Calculated properties

| compound | symmetry | functional | DOS at the Fermi level [per eV per atom] |
|---|---|---|---|
| AuGeSi | Pmm2 | r2SCAN meta-GGA | 0.17 |
| Ba8CuPt3 | R-3m | r²SCAN+rVV10 | 0.69 |
| Al9Ni3Y2 | C2/c | r2SCAN meta-GGA | 0.43 |
| Ca3Au2Ge | Cmmm | r2SCAN meta-GGA | 0.41 |